Computed values

Task: estimate the r²SCAN+rVV10 result for TaSeS (space group R3m).
Answer: DOS(EF) 0.53 per eV per atom

Q: What does r²SCAN give for As1 Mg1 Ni2 (space group Cmcm)?
A: The DOS(EF) is 0.45 per eV per atom.

Q: What does r²SCAN give for Cu2 In5 Sr1 (space group Immm)?
A: The DOS(EF) is 0.28 per eV per atom.

Q: What does r²SCAN give for ordered Ni2Sb0.5As0.5 (space group Imma)?
A: The DOS(EF) is 0.62 per eV per atom.

Task: estimate the r²SCAN result for Ba1 Sn2 (space group P6_3/mmc).
Answer: DOS(EF) 0.095 per eV per atom

Task: estimate the r²SCAN result for As1 Ba1 Cu1 F1 (space group P4/nmm).
Answer: DOS(EF) 0.34 per eV per atom

Q: What does r²SCAN give for Ag5AuSe3 (space group P-1)?
A: The DOS(EF) is 0.033 per eV per atom.

Q: What does r²SCAN give for Ta2NbPt3 (space group Pmma)?
A: The DOS(EF) is 0.47 per eV per atom.

Task: estimate the r²SCAN result for Mn1 Pt3 Zn2 (space group P4/mmm).
Answer: DOS(EF) 0.23 per eV per atom

Task: estimate the r²SCAN result for Ag1 Pd1 Te1 (space group P4/nmm).
Answer: DOS(EF) 0.46 per eV per atom

Q: What does r²SCAN give for Mn1 W5 (space group Cmmm)?
A: The DOS(EF) is 0.55 per eV per atom.

Task: estimate the r²SCAN result for Ca4 In2 Zn1 (space group R-3m).
Answer: DOS(EF) 0.78 per eV per atom

Q: What does r²SCAN give for Sr2MgZn2 (space group C2/c)?
A: The DOS(EF) is 0.80 per eV per atom.

Task: estimate the r²SCAN result for Au4 Ba3 Ca2 Mg2 (space group P-3m1).
Answer: DOS(EF) 0.54 per eV per atom

Q: What does r²SCAN give for Sc3IrB7 (space group Cmcm)?
A: The DOS(EF) is 0.22 per eV per atom.

Q: What does r²SCAN give for Ce1 H1 Ru1 Si1 (space group P4/nmm)?
A: The DOS(EF) is 0.50 per eV per atom.

Task: estimate the r²SCAN+rVV10 result for Bi4 Ir1 (space group R-3m).
Answer: DOS(EF) 0.23 per eV per atom

Q: What does r²SCAN give for Cu3 Mg1 (space group I4/mmm)?
A: The DOS(EF) is 0.29 per eV per atom.

Task: estimate the r²SCAN result for PrNi9Si2 (space group I41/amd).
Answer: DOS(EF) 0.58 per eV per atom

Task: estimate the r²SCAN result for YbRhB4 (space group Pbam).
Answer: DOS(EF) 0.43 per eV per atom

Task: estimate the r²SCAN result for Ni3 Y2 Zn1 (space group P6_3/mmc).
Answer: DOS(EF) 0.55 per eV per atom

Q: What does r²SCAN give for ZrTiGa (space group P4/nmm)?
A: The DOS(EF) is 0.66 per eV per atom.

Task: estimate the r²SCAN+rVV10 result for Ba1 Bi2 Cs2 In1 (space group Pmc2_1).
Answer: DOS(EF) 0.17 per eV per atom

Q: What does r²SCAN give for P1 Sc1 V1 (space group Pnma)?
A: The DOS(EF) is 0.51 per eV per atom.